At the DFT (LDA) level, the neutral zirconium vacancy in Zr2CS MAX phase (calculated in a cell of 32 atoms) shows a density of states within about 0.4 eV of the Fermi level of 0.267 states/eV per atom.
According to PBE+D3(BJ), a sheet of BiSbSe2Te (R-3m) (3 layers) has a mean electron mass of 0.09 m_e.